Computed values

Mn4GaSi3 (space group R3) by SevenNet-l3i5 (machine-learned potential) -> G_VRH 69.43 GPa, isotropic Young's modulus in the Voigt–Reuss–Hill (VRH) scheme 179.6 GPa, elastic stiffness constant C11 249.8 GPa, elastic stiffness constant C12 103.3 GPa, elastic stiffness constant C13 96.70 GPa, elastic stiffness constant C33 215.1 GPa
cubic Li2 Mo1 Se4 (space group #227) by DFT-PBEsol -> G_VRH 13.91 GPa, isotropic Young's modulus in the Voigt–Reuss–Hill (VRH) scheme 36.44 GPa, elastic stiffness constant C11 55.89 GPa, elastic stiffness constant C12 19.96 GPa, elastic stiffness constant C44 11.72 GPa
rhombohedral In2 N4 Sc1 Y1 (space group #160) by MACE-MPA-0 (machine-learned potential) -> G_VRH 92.44 GPa, isotropic Young's modulus in the Voigt–Reuss–Hill (VRH) scheme 231.9 GPa, elastic stiffness constant C11 306.9 GPa, elastic stiffness constant C12 100.2 GPa, elastic stiffness constant C13 82.31 GPa, elastic stiffness constant C33 275.4 GPa
monoclinic In4 Ni1 Pd5 (space group #12), keeping the NiAu5In4 lattice by PET-OMat-S (machine-learned potential) -> G_VRH 21.96 GPa, isotropic Young's modulus in the Voigt–Reuss–Hill (VRH) scheme 58.23 GPa, Poisson's ratio (Voigt–Reuss–Hill average) 0.326, polycrystalline longitudinal sound velocity 3.209 km/s, polycrystalline shear wave velocity 1.632 km/s, Debye temperature from elastic constants 196.9 K
tetragonal Bi2 La1 Mg1 (space group #139) by DFT-PBEsol -> G_VRH 24.63 GPa, isotropic Young's modulus in the Voigt–Reuss–Hill (VRH) scheme 62.84 GPa, elastic stiffness constant C11 75.69 GPa, elastic stiffness constant C12 33.58 GPa, elastic stiffness constant C13 34.78 GPa, elastic stiffness constant C33 64.23 GPa
hexagonal Ag1 Al1 Ni1 Pd3 (space group #187) by EAM (force field) -> G_VRH 16.82 GPa, isotropic Young's modulus in the Voigt–Reuss–Hill (VRH) scheme 48.43 GPa, elastic stiffness constant C11 170.3 GPa, elastic stiffness constant C12 137.8 GPa, elastic stiffness constant C13 81.18 GPa, elastic stiffness constant C33 262.1 GPa
Sr2PtGe (space group R3m) by MACE-MPA-0 (machine-learned potential) -> G_VRH 11.64 GPa, isotropic Young's modulus in the Voigt–Reuss–Hill (VRH) scheme 30.50 GPa, elastic stiffness constant C11 62.91 GPa, elastic stiffness constant C12 24.75 GPa, elastic stiffness constant C13 13.09 GPa, elastic stiffness constant C33 31.58 GPa
Hf2NbAl (space group Cmcm) by MACE-MPA-0 (machine-learned potential) -> G_VRH 62.45 GPa, isotropic Young's modulus in the Voigt–Reuss–Hill (VRH) scheme 163.1 GPa, Poisson's ratio (Voigt–Reuss–Hill average) 0.305, polycrystalline longitudinal sound velocity 4.638 km/s, polycrystalline shear wave velocity 2.455 km/s, Debye temperature from elastic constants 305.6 K
tetragonal ordered LaAs0.8P0.2 (space group #139) by PET-OMat-S (machine-learned potential) -> G_VRH 36.81 GPa, isotropic Young's modulus in the Voigt–Reuss–Hill (VRH) scheme 92.71 GPa, elastic stiffness constant C11 110.2 GPa, elastic stiffness constant C12 58.65 GPa, elastic stiffness constant C13 23.19 GPa, elastic stiffness constant C33 147.1 GPa
triclinic Hf1 Pt1 Se8 Zr2 (space group #1) by PET-OMat-S+D3(BJ) (machine-learned potential) -> G_VRH 22.91 GPa, isotropic Young's modulus in the Voigt–Reuss–Hill (VRH) scheme 57.15 GPa, highest Gamma-point phonon wavenumber of the calculated cell 261.8 cm-1, energy relative to the ordered P2/m structure 13.20 meV/atom, Poisson's ratio (Voigt–Reuss–Hill average) 0.247
trigonal Cd1 Cs1 Fe1 H6 Rb1 (space group #156), keeping the CsRbMgFeH6 lattice by DFT-r2SCAN -> G_VRH 13.79 GPa, isotropic Young's modulus in the Voigt–Reuss–Hill (VRH) scheme 35.79 GPa, elastic stiffness constant C11 37.82 GPa, elastic stiffness constant C12 16.41 GPa, elastic stiffness constant C13 4.65 GPa
trigonal Co9 Fe1 Pd2 (space group #156) by PET-OMat-S (machine-learned potential) -> G_VRH 82.84 GPa, isotropic Young's modulus in the Voigt–Reuss–Hill (VRH) scheme 210.5 GPa, elastic stiffness constant C11 280.8 GPa, elastic stiffness constant C12 109.8 GPa, elastic stiffness constant C13 75.05 GPa, elastic stiffness constant C33 294.1 GPa
BaAl2ZrO6 (space group P4/mmm) by SevenNet-0 (machine-learned potential) -> G_VRH 94.99 GPa, isotropic Young's modulus in the Voigt–Reuss–Hill (VRH) scheme 246.0 GPa, elastic stiffness constant C11 303.9 GPa, elastic stiffness constant C12 179.5 GPa, elastic stiffness constant C13 128.6 GPa, elastic stiffness constant C33 318.5 GPa
rhombohedral C1 O1 Se1 (space group #160), keeping the COS lattice by vdW-DF3-opt1 -> G_VRH 8.15 GPa, isotropic Young's modulus in the Voigt–Reuss–Hill (VRH) scheme 20.93 GPa, elastic stiffness constant C11 22.80 GPa, elastic stiffness constant C12 10.24 GPa, elastic stiffness constant C13 4.61 GPa
Sc5IrGa2 (space group I4/mmm) by MACE-MPA-0 (machine-learned potential) -> G_VRH 26.86 GPa, isotropic Young's modulus in the Voigt–Reuss–Hill (VRH) scheme 73.12 GPa, elastic stiffness constant C11 124.1 GPa, elastic stiffness constant C12 59.99 GPa, elastic stiffness constant C13 77.24 GPa, elastic stiffness constant C33 112.9 GPa
orthorhombic Co1 Ir2 W1 (space group #38) by MACE-MPA-0 (machine-learned potential) -> G_VRH 189.2 GPa, isotropic Young's modulus in the Voigt–Reuss–Hill (VRH) scheme 483.1 GPa, Poisson's ratio (Voigt–Reuss–Hill average) 0.276, polycrystalline longitudinal sound velocity 5.701 km/s, polycrystalline shear wave velocity 3.170 km/s, Debye temperature from elastic constants 437.9 K
rhombohedral Gd1 K1 Te2 (space group #166) by MACE-MPA-0 (machine-learned potential) -> G_VRH 15.51 GPa, isotropic Young's modulus in the Voigt–Reuss–Hill (VRH) scheme 39.02 GPa, elastic stiffness constant C11 50.46 GPa, elastic stiffness constant C12 13.54 GPa, elastic stiffness constant C13 17.56 GPa, elastic stiffness constant C33 43.92 GPa
Ba2CdWO6 (space group Fm-3m), on the lattice of Ba2MnWO6 by MACE-MPA-0 (machine-learned potential) -> G_VRH 55.64 GPa, isotropic Young's modulus in the Voigt–Reuss–Hill (VRH) scheme 147.1 GPa, elastic stiffness constant C11 227.3 GPa, elastic stiffness constant C12 93.04 GPa, elastic stiffness constant C44 49.08 GPa, Poisson's ratio (Voigt–Reuss–Hill average) 0.322
Fe6Pt5Ni (space group Immm) by SevenNet-0 (machine-learned potential) -> G_VRH 41.73 GPa, isotropic Young's modulus in the Voigt–Reuss–Hill (VRH) scheme 113.2 GPa, Poisson's ratio (Voigt–Reuss–Hill average) 0.356, polycrystalline longitudinal sound velocity 3.648 km/s, polycrystalline shear wave velocity 1.723 km/s, Debye temperature from elastic constants 242.6 K
cubic Se1 Sn1 Sr3 (space group #221) by DFT-r2SCAN -> G_VRH 21.21 GPa, isotropic Young's modulus in the Voigt–Reuss–Hill (VRH) scheme 51.94 GPa, elastic stiffness constant C11 85.55 GPa, elastic stiffness constant C12 4.37 GPa, elastic stiffness constant C44 13.30 GPa
trigonal C4 Mo1 Si1 Zr2 (space group #156) by MACE-MPA-0 (machine-learned potential) -> G_VRH 39.06 GPa, isotropic Young's modulus in the Voigt–Reuss–Hill (VRH) scheme 108.4 GPa, elastic stiffness constant C11 216.2 GPa, elastic stiffness constant C12 129.8 GPa, elastic stiffness constant C13 119.4 GPa, elastic stiffness constant C33 277.5 GPa
Fe4CoGe2 (space group R-3m) by MACE-MPA-0 (machine-learned potential) -> G_VRH 63.24 GPa, isotropic Young's modulus in the Voigt–Reuss–Hill (VRH) scheme 165.9 GPa, elastic stiffness constant C11 271.9 GPa, elastic stiffness constant C12 133.9 GPa, elastic stiffness constant C13 71.27 GPa, elastic stiffness constant C33 239.8 GPa
tetragonal Co1 Ta4 (space group #87) by MACE-MPA-0 (machine-learned potential) -> G_VRH 45.16 GPa, isotropic Young's modulus in the Voigt–Reuss–Hill (VRH) scheme 126.0 GPa, elastic stiffness constant C11 259.1 GPa, elastic stiffness constant C12 171.7 GPa, elastic stiffness constant C13 171.9 GPa, elastic stiffness constant C33 245.8 GPa
HfZrPd12In2 (space group I4/mmm) by MACE-MPA-0 (machine-learned potential) -> G_VRH 66.28 GPa, isotropic Young's modulus in the Voigt–Reuss–Hill (VRH) scheme 174.0 GPa, elastic stiffness constant C11 259.9 GPa, elastic stiffness constant C12 86.76 GPa, elastic stiffness constant C13 119.8 GPa, elastic stiffness constant C33 222.7 GPa